[DFT-HSE06] MnFe7N2 in I4/mmm: highest spin magnetic moment among all atomic sites = 3.565 μB